First-principles data

LDA (VWN) run on zirconium diselenide (ZrSe₂) [P6₃mc, hexagonal] finished: average electron effective mass = 0.53 m₀
TASK run on YMoN₃ [P2₁/m, monoclinic] finished: average electron effective mass = 0.78 m₀
r2SCAN run on Sr₂Pb₄Te₃Se₃ [C2/m, monoclinic] finished: average electron effective mass = 0.25 m₀
PBEsol+D3 run on InGa₂Te₂Se [Cm, monoclinic], 2D sheet, N = 2 layers finished: average electron effective mass = 0.23 m₀
vdW-DF3-opt1 run on AgHg₂AlS₄ [I4̄2m, tetragonal] finished: average electron effective mass = 0.08 m₀
BLYP run on Mg₂Sn₃O₈ [C2/m, monoclinic] finished: average electron effective mass = 0.31 m₀
LDA run on ordered Rb₀.₅Li₀.₅Br [Immm, orthorhombic] finished: average electron effective mass = 0.35 m₀
r2SCAN run on SrAlNbO₅ [C2/c, monoclinic] (remark: doubtful) finished: average electron effective mass = 1.36 m₀
r²SCAN+D3(BJ)-ATM run on Zn5CdS5Se [P2] finished: average electron effective mass = 0.18 m₀
r²SCAN+rVV10 run on Ca₃HfZr₂N₆ [C2/m, monoclinic] (remark: doubtful) finished: average electron effective mass = 0.29 m₀
r2SCAN run on Cu₂CdSiTe₄ [Fmm2, orthorhombic] (remark: doubtful) finished: average electron effective mass = 0.13 m₀
TM run on BiSbTe₃ [Pmn2₁, orthorhombic] (remark: doubtful) finished: average electron effective mass = 0.23 m₀
PBEsol run on AgZn₂BO₄ [I222, orthorhombic] finished: average electron effective mass = 0.27 m₀
WC run on NaLiTe [P4/nmm, tetragonal] finished: average electron effective mass = 0.20 m₀
rSCAN run on CuAl₂PSe₂ [F222, orthorhombic] (remark: doubtful: the result may have an error that comes from the set-up or the analysis) finished: average electron effective mass = 0.39 m₀
BLYP run on Ca₅MgSe₆ [P6̄2m, hexagonal] finished: average electron effective mass = 0.33 m₀
LDA run on Cs₄Rb₄ZnHgBi₄ [C2/m, monoclinic] (remark: doubtful: the gap is so narrow that the bands may be inverted) finished: average electron effective mass = 0.21 m₀
r2SCAN run on ordered In₀.₆Ga₀.₄P [C2, monoclinic] finished: average electron effective mass = 0.10 m₀
r2SCAN run on CsKAs2F8 [C2] finished: average electron effective mass = 1.54 m₀
r2SCAN run on Sr4P2ClBr [P2/m] (remark: doubtful) finished: average electron effective mass = 0.46 m₀
PBEsol run on MgCd₂Zn₃S₆ [P31m, trigonal] finished: average electron effective mass = 0.17 m₀
rVV10 run on Ca₂CdI₆ [C2/m, monoclinic] finished: average electron effective mass = 0.31 m₀
AM05 run on La₂PdO₂ [I4/mmm, tetragonal] finished: average electron effective mass = 0.56 m₀
TASK run on MgSbSe₂Br [C2/m, monoclinic] (remark: doubtful) finished: average electron effective mass = 0.41 m₀